{"formula": "rhombohedral YBiO3", "sg": "R3c", "xc": "r2SCAN", "thermal pressure coefficient along the a axis at 300 K [MPa/K]": 0.05, "thermal pressure coefficient along the b axis at 300 K [MPa/K]": 0.05, "c-axis thermal pressure coefficient at 300 K [MPa/K]": 0.50}
{"formula": "Ba4Ta2O9", "sg": "P63/m", "xc": "r2SCAN", "thermal pressure coefficient along the a axis at 300 K [MPa/K]": 2.1, "thermal pressure coefficient along the b axis at 300 K [MPa/K]": 2.1, "c-axis thermal pressure coefficient at 300 K [MPa/K]": 0.64}
{"formula": "V2C", "sg": "P-3m1", "xc": "r2SCAN", "thermal pressure coefficient along the a axis at 300 K [MPa/K]": 3.9, "thermal pressure coefficient along the b axis at 300 K [MPa/K]": 3.9, "c-axis thermal pressure coefficient at 300 K [MPa/K]": 3.4}
{"formula": "orthorhombic BaLa2O4", "sg": "Pnma", "xc": "r2SCAN", "thermal pressure coefficient along the a axis at 300 K [MPa/K]": 3.1, "thermal pressure coefficient along the b axis at 300 K [MPa/K]": 3.8, "c-axis thermal pressure coefficient at 300 K [MPa/K]": 2.9}
{"formula": "BaCu2O3", "sg": "Cmmm", "xc": "r2SCAN", "thermal pressure coefficient along the a axis at 300 K [MPa/K]": 3.5, "thermal pressure coefficient along the b axis at 300 K [MPa/K]": 2.3, "c-axis thermal pressure coefficient at 300 K [MPa/K]": 2.8}
{"formula": "orthorhombic SiO2 (silica)", "sg": "C2221", "xc": "r2SCAN", "thermal pressure coefficient along the a axis at 300 K [MPa/K]": 1.0, "thermal pressure coefficient along the b axis at 300 K [MPa/K]": -0.55, "c-axis thermal pressure coefficient at 300 K [MPa/K]": -1.2}
{"formula": "trigonal Mo2Se3S", "sg": "P3m1", "xc": "r²SCAN+rVV10", "thermal pressure coefficient along the a axis at 300 K [MPa/K]": 1.8, "thermal pressure coefficient along the b axis at 300 K [MPa/K]": 1.8, "c-axis thermal pressure coefficient at 300 K [MPa/K]": 0.62}
{"formula": "orthorhombic HfO2 (hafnium oxide)", "sg": "Pca21", "xc": "r2SCAN", "thermal pressure coefficient along the a axis at 300 K [MPa/K]": 4.7, "thermal pressure coefficient along the b axis at 300 K [MPa/K]": 4.4, "c-axis thermal pressure coefficient at 300 K [MPa/K]": 4.3}
{"formula": "trigonal Ga4V2O9", "sg": "P-3c1", "xc": "r²SCAN+U", "thermal pressure coefficient along the a axis at 300 K [MPa/K]": 5.3, "thermal pressure coefficient along the b axis at 300 K [MPa/K]": 5.3, "c-axis thermal pressure coefficient at 300 K [MPa/K]": 3.2}
{"formula": "6H-perovskite Ba3ZnSb2O9", "xc": "r2SCAN", "thermal pressure coefficient along the a axis at 300 K [MPa/K]": 4.5, "thermal pressure coefficient along the b axis at 300 K [MPa/K]": 4.5, "c-axis thermal pressure coefficient at 300 K [MPa/K]": 3.8}
{"formula": "NiCu3", "sg": "Cmmm", "xc": "r2SCAN", "thermal pressure coefficient along the a axis at 300 K [MPa/K]": 7.0, "thermal pressure coefficient along the b axis at 300 K [MPa/K]": 7.1, "c-axis thermal pressure coefficient at 300 K [MPa/K]": 7.0}
{"formula": "Rh2Al5", "sg": "P63/mmc", "xc": "r2SCAN", "thermal pressure coefficient along the a axis at 300 K [MPa/K]": 3.3, "thermal pressure coefficient along the b axis at 300 K [MPa/K]": 3.3, "c-axis thermal pressure coefficient at 300 K [MPa/K]": 4.2}
{"formula": "hexagonal Zr5Ge3", "sg": "P63/mcm", "xc": "r2SCAN", "thermal pressure coefficient along the a axis at 300 K [MPa/K]": 2.5, "thermal pressure coefficient along the b axis at 300 K [MPa/K]": 2.5, "c-axis thermal pressure coefficient at 300 K [MPa/K]": 3.7}
{"formula": "orthorhombic CaNiGe2", "sg": "Cmcm", "xc": "r2SCAN", "thermal pressure coefficient along the a axis at 300 K [MPa/K]": 3.3, "thermal pressure coefficient along the b axis at 300 K [MPa/K]": 3.2, "c-axis thermal pressure coefficient at 300 K [MPa/K]": 3.6}
{"formula": "2H-NbSe2", "sg": "P63/mmc", "xc": "r²SCAN+rVV10", "thermal pressure coefficient along the a axis at 300 K [MPa/K]": 1.4, "thermal pressure coefficient along the b axis at 300 K [MPa/K]": 1.4, "c-axis thermal pressure coefficient at 300 K [MPa/K]": 0.62}
{"formula": "orthorhombic Ba2MnTe3", "sg": "Pnma", "xc": "r²SCAN+rVV10", "thermal pressure coefficient along the a axis at 300 K [MPa/K]": 1.4, "thermal pressure coefficient along the b axis at 300 K [MPa/K]": 1.6, "c-axis thermal pressure coefficient at 300 K [MPa/K]": 1.5}
{"formula": "rhombohedral Ba3NiO4", "sg": "R-3", "xc": "r²SCAN+U", "thermal pressure coefficient along the a axis at 300 K [MPa/K]": 3.7, "thermal pressure coefficient along the b axis at 300 K [MPa/K]": 3.7, "c-axis thermal pressure coefficient at 300 K [MPa/K]": 3.7}
{"formula": "ThSi2-type yttrium disilicide", "sg": "I41/amd", "xc": "r2SCAN", "thermal pressure coefficient along the a axis at 300 K [MPa/K]": 4.7, "thermal pressure coefficient along the b axis at 300 K [MPa/K]": 4.7, "c-axis thermal pressure coefficient at 300 K [MPa/K]": 2.6}
{"formula": "MAB phase manganese aluminum boride", "xc": "r2SCAN", "thermal pressure coefficient along the a axis at 300 K [MPa/K]": 4.5, "thermal pressure coefficient along the b axis at 300 K [MPa/K]": 4.4, "c-axis thermal pressure coefficient at 300 K [MPa/K]": 4.7}
{"formula": "hexagonal BaAgAs", "sg": "P63/mmc", "xc": "r²SCAN+rVV10", "thermal pressure coefficient along the a axis at 300 K [MPa/K]": 2.5, "thermal pressure coefficient along the b axis at 300 K [MPa/K]": 2.5, "c-axis thermal pressure coefficient at 300 K [MPa/K]": 1.9}
{"formula": "tetragonal FeSi2 (iron disilicide)", "sg": "P4/mmm", "xc": "r2SCAN", "thermal pressure coefficient along the a axis at 300 K [MPa/K]": 7.7, "thermal pressure coefficient along the b axis at 300 K [MPa/K]": 7.7, "c-axis thermal pressure coefficient at 300 K [MPa/K]": 4.9}
{"formula": "tetragonal Pd4Se", "sg": "P-421c", "xc": "r2SCAN", "thermal pressure coefficient along the a axis at 300 K [MPa/K]": 6.3, "thermal pressure coefficient along the b axis at 300 K [MPa/K]": 6.3, "c-axis thermal pressure coefficient at 300 K [MPa/K]": 6.4}
{"formula": "tetragonal Ba4In2Te2S5", "sg": "P4/mbm", "xc": "r²SCAN+rVV10", "thermal pressure coefficient along the a axis at 300 K [MPa/K]": 1.8, "thermal pressure coefficient along the b axis at 300 K [MPa/K]": 1.8, "c-axis thermal pressure coefficient at 300 K [MPa/K]": 1.7}
{"formula": "tetragonal YCu2Ge2", "sg": "I4/mmm", "xc": "r2SCAN", "thermal pressure coefficient along the a axis at 300 K [MPa/K]": 4.9, "thermal pressure coefficient along the b axis at 300 K [MPa/K]": 4.9, "c-axis thermal pressure coefficient at 300 K [MPa/K]": 3.9}